First-principles data

* SiO2 on relaxed Si0.25Ge0.75(001), mean line of the regular Ge atoms inside the Si0.25Ge0.75 in a stack: PBEsol on HSE06 geometries (remark: one small model of the interface; the alloy is an ordered stand-in) atom-to-atom standard deviation σ of the Ge 2p chemical shift (initial state) 0.05 eV